First-principles data

PBEsol+D3 gives Ca₂PF [Pmmn] ((001)-plane biaxial strain: +2%) a volume of 20.8 Å³ per atom.

AK13 gives GaAlCs₂F₈ [I4/mmm] an average high-frequency dielectric constant of 2.061, a static refractive index n(0) averaged over directions of 1.435 and an optical anisotropy Δn (n_e − n_o) of -0.016.

hybrid DFT (HSE06) predicts that SnCuBa [P6₃/mmc] has a volume of 30.8 Å³ per atom.

hybrid DFT (HSE06) predicts that CuNiZr₄ [P4/mmm] has a DOS within ~0.2 eV of E_F of 0.473 states/eV per atom, a G_H of 50.29 GPa, an aggregate Young's modulus Y (VRH) of 132.0 GPa, a C11 of 206.4 GPa, a C12 of 59.20 GPa and a C13 of 91.80 GPa.

rev-vdW-DF2 gives Cd₃Mg₂Se₂Te₃ [Imm2] (under 2 GPa) a computed energy band gap of 1.05 eV.

hybrid DFT (HSE06) predicts that PbNbP2O8 [C2/m] (remark: without LO-TO splitting) has a highest optical phonon frequency at Γ of 1199 cm⁻¹.

DFT (PBEsol) predicts that Mg₄CdO₅ [I-4m2] (remark: doubtful) has a lattice constant c of 23.40 Å.

TPSS gives Tl3H2F [I4/mmm] (on the lattice of K3H2F) a computed energy band gap of 0.00 eV.